Computed values

BiNpBr6 [C2/m] by DFT-HSE06 -> theoretical band gap 2.65 eV
LaSi2Sr [No. 38] by DFT-r2SCAN -> elastic constant (C11) 115 GPa, elastic constant (C12) 31.5 GPa, elastic constant (C13) 22.7 GPa, elastic constant (C22) 108 GPa, elastic constant (C23) 39.3 GPa, elastic constant (C33) 97.6 GPa
BeCl6SbTl [No. 143] by r²SCAN+rVV10 shifted to the HSE06 gap -> refractive index at 589 nm (across c) 1.98, refractive index at 589 nm (along c) 1.89
Ba2Ir3PdSn4 [P-4m2] by DFT-r2SCAN -> mean Bader charge (Ba) 1.29 e, mean Bader charge (Ir) -1.27 e, mean Bader charge (Pd) -0.60 e, mean Bader charge (Sn) 0.46 e
Bi2In8Sn3 [No. 12] by DFT-r2SCAN -> energy of formation 0.07 eV/atom
Cl6CuMnNa [No. 149] by DFT-HSE06 -> sizes of the largest moments within atomic spheres (Mn) 4.39 μB, sizes of the largest moments within atomic spheres (Cu) 0.82 μB, sizes of the largest moments within atomic spheres (Cl) 0.12 μB
AlCoMg14O16 [No. 123] by DFT-HSE06 -> sizes of the largest moments within atomic spheres (Co) 1.82 μB
BiHfTe [R-3m] by r²SCAN+rVV10 -> states at the Fermi level 0.44 per eV per atom
Au5Ni3 [No. 65] by DFT-r2SCAN -> states at the Fermi level per eV per atom of its element (Ni 3d) 1.22, states at the Fermi level per eV per atom of its element (Au 5d) 0.15
Zr2Co5GaB2 [P4/mbm] by DFT-r2SCAN -> mean Bader basin volume (Zr) 12.1 Å³, mean Bader basin volume (Co) 12.0 Å³, mean Bader basin volume (Ga) 13.7 Å³, mean Bader basin volume (B) 8.4 Å³
CaGaZn [No. 194] by DFT-r2SCAN -> electrons per atom (filled shells, Zn 3d) 10, band centre from the Fermi level (filled shells, Zn 3d) -7.32 eV, electrons per atom (filled shells, Ga 4s) 1.6, band centre from the Fermi level (filled shells, Ga 4s) -6.21 eV, electrons per atom (filled shells, Ga 4p) 3.4, band centre from the Fermi level (filled shells, Ga 4p) -1.82 eV
Ba2PuNbO6 [C2/m] by r²SCAN+U -> net moment 0.00 μB/atom
CaMgZn11 [No. 12] by DFT-r2SCAN -> bulk modulus 73 GPa
AgAl3Sr [No. 63] by DFT-r2SCAN -> nearest neighbours (Ag–Al) 2.63 Å, nearest neighbours (Sr–Al) 3.30 Å
AlPt4Si3Sr2 [No. 115] by DFT-r2SCAN -> permittivity at 633 nm (ε1) -8.3, permittivity at 633 nm (ε2) 12
Cr4P3 [No. 63] by DFT-r2SCAN -> states at the Fermi level 0.51 per eV per atom
B2BaKO6Y [No. 160] by DFT-r2SCAN -> volume 13.7 Å³/atom
Cl7Cs3Rh [No. 127] by r²SCAN+rVV10 -> mean Bader basin volume (Cs) 37.6 Å³, mean Bader basin volume (Rh) 12.5 Å³, mean Bader basin volume (Cl) 30.9 Å³
C6H14N4O6Zn [No. 2] by r²SCAN + SOC -> valence spin splitting 0.00 meV, valence spin splitting coefficient α 0.00 eV Å, conduction spin splitting 0.00 meV, conduction spin splitting coefficient α 0.00 eV Å
Y5Ag2Te [I4/mcm] by DFT-r2SCAN -> elastic constant (C11) 84.4 GPa, elastic constant (C12) 42.9 GPa, elastic constant (C13) 47.2 GPa, elastic constant (C33) 86.2 GPa, elastic constant (C44) 38.1 GPa, elastic constant (C66) 20.7 GPa
Cr3Li3O8Si [No. 166] by r²SCAN+U shifted to the HSE06 gap -> onset of direct absorption at 1 per μm 5.21 eV, theoretical onset above band gap 0.23 eV, onset of direct absorption at 10 per μm 5.41 eV, direct absorption at 589 nm 0.00 per μm, efficiency of an ideal solar cell 0.5 μm thick by direct absorption 0.0 %
La4NiSb [No. 11] by DFT-r2SCAN -> resistivity times mean free path along worst axis 94.0 ×10⁻¹⁶ Ω m²
CaCu2LaSi2 [No. 164] by DFT-r2SCAN -> nearest neighbours (Cu–Si) 2.38 Å, nearest neighbours (Ca–Cu) 3.13 Å, nearest neighbours (La–Si) 3.19 Å
Mg(IO3)2 [P21] by DFT-HSE06 -> theoretical least direct gap 5.07 eV, theoretical band gap with spin-orbit coupling 4.95 eV, theoretical least direct gap with spin-orbit coupling 5.03 eV
BiMgGaS4 [Imma] by DFT-r2SCAN -> field gradient Vzz (Bi) 4.30 ×10²¹ V/m², field gradient's asymmetry (Bi) 0.68, quadrupole coupling size (Bi) 43.9 MHz, highest NQR line (Bi) 7.03 MHz, field gradient Vzz (Mg) 0.56 ×10²¹ V/m², field gradient's asymmetry (Mg) 0.30
O2Y [No. 2] by DFT-r2SCAN -> electrons per atom (filled shells, Y 4d) 1.2, band centre from the valence band top (filled shells, Y 4d) -2.07 eV, electrons per atom (filled shells, O 2p) 4.7, band centre from the valence band top (filled shells, O 2p) -2.07 eV
F6Fr2NaTi [No. 12] by r²SCAN+U -> volume 18.3 Å³/atom
Ge2S6Sn [No. 15] by r²SCAN+rVV10 -> nearest neighbours (Ge–S) 2.21 Å, nearest neighbours (Sn–S) 2.41 Å
Hf3B2Bi [P63/mmc] by DFT-r2SCAN -> quadrupole coupling size (Bi) 679 MHz, highest NQR line (Bi) 113 MHz
CaGa2GeO6 [No. 15] by DFT-r2SCAN -> gap slope with pressure 48.7 meV/GPa, theoretical gap slope with log volume -5.04 eV, theoretical least direct gap slope with log volume -5.00 eV, hydrostatic bulk modulus 103 GPa
K6MoP4 [No. 186] by r²SCAN+rVV10 shifted to the HSE06 gap -> theoretical onset above band gap 0.14 eV, onset of direct absorption at 10 per μm 1.96 eV, direct absorption at 589 nm 36 per μm, efficiency of an ideal solar cell 0.5 μm thick by direct absorption 27.0 %
AgGeTm [No. 189] by DFT-r2SCAN -> reflectance (450 nm) 46 %, reflectance (550 nm) 46 %, reflectance (633 nm) 48 %, reflectance (650 nm) 49 %